First-principles data

compound, space group, case, theory, result
Sc6ZnSe5, "C2/m, #12", "neutral Sc monovacancy (site 2 of 2), 36-atom supercell", PBEsol, density of states N(E) averaged over approximately EF ± 0.4 eV 0.450 states/eV per atom
CeCuOS, "P4/nmm, #129", "neutral S interstitial, 32-atom supercell", PBEsol, greatest distance moved by any host atom 0.959 angstrom